Calculated properties

With ωB97X-D3(BJ), we obtain for gaseous Ru(allyl)Cl(CO)3 (name: (allyl)tricarbonylchlororuthenium) a largest carbon–ruthenium–chlorine bond angle of 176 degrees, a smallest C-Ru-allyl angle of 94 degrees, a largest C-Ru-allyl angle of 130 degrees and a Cl-Ru-allyl angle of 90 degrees.